DFT results

1. LiLuO2 [I41/amd]: GGA-PBEsol unit-cell parameter a 4.310 Å, cell parameter along the c axis 9.884 Å, volumetric mass density 7.737 g cm⁻³, mean nearest-neighbor separation 2.170 Å; vs experiment: a = 4.37, c = 9.995 Å (α-RELiO2 (α-FeLiO2 type))
2. AuAg2Cu2In7 [P2]: r²SCAN shortest Au–neighbor distance in the first coordination shell 2.823 Å, maximum first-shell Au–neighbour separation r_max 3.645 Å
3. ordered Hf0.5Zr0.5S2, freestanding sheet, uniaxial strain of +3.6% parallel to the shortest primitive vector: GGA-PBE valence band maximum below the vacuum level 6.4 eV
4. CdMnTe2 [Cm], +0.75% [100]/[010] shear strain: vdW-DF2 conduction-band effective mass 0.13 mₑ
5. Zr2TiSiO8 [I-4m2]: MACE-MPA-0 (machine-learned potential) average volume per atom 12 A^3/atom
6. Ti2CS [P63/mmc], at a pressure of 4 GPa: LDA density of states within about 0.2 eV of the Fermi energy 0.237 states/eV per atom
7. Mo3VS2Te6 [Pmm2]: r²SCAN calculated band gap 0.0 eV
8. Nb2SiN [P4/mmm], +0.75% [110]/[001] shear strain: TPSS density of states within about 0.2 eV of the Fermi energy 0.615 states/eV per atom, mean Fermi velocity ⟨v_F⟩ 5.455 10⁵ m/s, energy difference ΔE with respect to the unstrained lattice 0.152 meV/atom, shearing stress 0.461 GPa
9. ScNi2 [Fd-3m]: GGA-PBEsol density of states within about 0.2 eV of the Fermi energy 0.715 states/eV per atom
10. Pb3ZrTi2O9 [Pmm2], (010) in-plane biaxial strain of -4.5%, no out-of-plane cell relaxation: GGA-PBEsol energy difference ΔE with respect to the unstrained lattice 50.60 meV/atom, average in-plane stress (σ_xx + σ_yy)/2 (tensile > 0) -15.06 GPa
11. ordered W0.75Mo0.25O3 [P4], ε_biax = -2% in the (100) plane: PBE0@PBE calculated direct gap E_g,dir 3.035 eV
12. Hf3Zr5N8 [P-6m2], +1.5% uniaxial strain along [0001]: r²SCAN average volume per atom 12 A^3/atom
13. fluorite TiO2 [Fm-3m]: GGA-PBE (remark: doubtful) C12 75.89 GPa, polycrystalline Poisson's ratio ν (Hill average) 0.350; vs experiment: TiO2 (P42/mnm): Poisson's ratio = 0.28 (296 K, purity 99.6%, sample density 4.01 g/cm3)
14. Pt2Al3 [P-3m1]: r²SCAN density of states within about 0.2 eV of the Fermi energy 0.164 states/eV per atom
15. ordered Cd0.5Hg0.5S [P3m1]: PBE0@PBE calculated band gap 1.9 eV
16. Ba2ZrPbO6 [P4/mmm]: MACE-MPA-0 (machine-learned potential) lowest q = 0 optical phonon frequency ν_opt (minus sign if imaginary) 62.80 cm^-1
17. NbSi4C3Ge2 [P3m1], at 9 GPa: SevenNet-l3i5 (machine-learned potential) average volume per atom 13 A^3/atom
18. Li2MgSb [P63/mmc]: r²SCAN average volume per atom 22 A^3/atom
19. ordered CuIn0.5Al0.5Se2 [I-4]: GGA-PBEsol unit-cell parameter a 5.663 Å, cell parameter along the c axis 11.32 Å, volumetric mass density 5.347 g cm⁻³, mean nearest-neighbor separation 2.423 Å
20. IrNi3Ge2Si2 [Pm], ε_biax = +2% in the (001) plane: GGA-PBE density of states within about 0.2 eV of the Fermi energy 0.320 states/eV per atom, energy difference ΔE with respect to the unstrained lattice 8.141 meV/atom, average in-plane stress (σ_xx + σ_yy)/2 (tensile > 0) 4.481 GPa
21. PbO, freestanding sheet: GGA-PBE valence band maximum below the vacuum level 4.7 eV
22. ordered Sc0.875Al0.125N [Cmmm]: PET-OMAD-S (machine-learned potential) K_0 200 GPa
23. Ti2NbMo3 [Cmmm], ε_biax = +1.2% in the (001) plane: GGA-PBE density of states within about 0.2 eV of the Fermi energy 1.029 states/eV per atom
24. CsAgF2 [R-3m]: LDA hole effective mass (harmonic mean over directions) 1.931 mₑ